| compound | space group | case | functional | remark | result |
|---|---|---|---|---|---|
| trigonal ordered In₀.₇₅Al₀.₂₅N | P3m1, No. 156 | neutral In monovacancy (site 1 of 3), 32-site supercell | LDA | doubtful: the moment doesn't fit the electron count, so bands are partly filled on this k-mesh | net spin moment of the cell 2.775 μB; largest spin moment on one atom 0.657 μB |
| BiGaS3 | - | sheet | PBEsol | - | ionization energy 6.07 eV |
| monoclinic AlTaO₄ | P2/c, No. 13 | (001) facet, 4.9 Å thick | HSE06@PBE | - | electron affinity 3.38 eV |
| NiFe | C2/m | (001) surface, 8.5 Å film | PBEsol | - | surface energy 2.75 J/m2 |
| tetragonal ordered Ge₀.₇₅Sn₀.₂₅ | P4̄m2, No. 115 | neutral Li interstitial, 32-atom host supercell, Ge-rich regime | r2SCAN | doubtful: it includes the strain energy of another functional's geometry | formation energy 0.03 eV |
| cubic VFeCoAl | F4̄3m, No. 216 | (110) facet, 7.9 Å thick | LDA | - | net magnetic moment 0.00 μB/atom |
| monoclinic GeP | - | sheet, thickness 1 layer | r2SCAN+D3(BJ) | - | hole mass (harmonic mean over directions) 1.387 m_e |
| orthorhombic TiNb₂N₃ | Cmcm, No. 63 | - | vdW-DF-C09 | - | density of states within about 0.4 eV of the Fermi level 0.380 states/eV per atom |
| Ni₃Pb₂Se₂ shandite | - | Pb-site Ga (8-fold site), with 25% gallium | PBEsol | doubtful | density of states within about 0.4 eV of the Fermi level 0.562 states/eV per atom; spin polarisation near the Fermi level -5.90 %; net spin moment of the cell 0.566 μB; largest spin moment on one atom 0.112 μB |
| orthorhombic Ti₂NF₂Br | Pmmm, No. 47 | Br-site Te, with 25% tellurium | r2SCAN | - | density of states within about 0.4 eV of the Fermi level 0.326 states/eV per atom |
| rhombohedral Cd₂NF | R3̄m, No. 166 | (112̄0) facet, 3.5 Å thick | RPBE | doubtful: it includes the strain energy of another functional's geometry | surface energy 0.80 J/m2 |
| trigonal TaWSe₂Te₂ | P3m1, No. 156 | neutral Se monovacancy (next to 3 W), supercell size: 24 atoms, reference: pure elements | PET-OMAD-S (machine-learned potential) | doubtful: it includes the strain energy of another functional's geometry | formation energy 3.77 eV |
| trigonal In₂NAs | P3m1, No. 156 | N-site C, 1 of 9 replaced | r2SCAN | doubtful: it includes the strain energy of another functional's geometry | substitution energy 1.45 eV |
| monoclinic SnGeSb₂Te₅ | Cm, No. 8 | (010) facet, 6.2 Å thick | r2SCAN | - | ionization energy 4.64 eV |
| orthorhombic WGeSi | Cmcm, No. 63 | (001) facet, 6.9 Å thick | PBEsol | - | work function 4.44 eV |
| WS₂ | - | sheet | PBE | - | ionization energy 5.65 eV |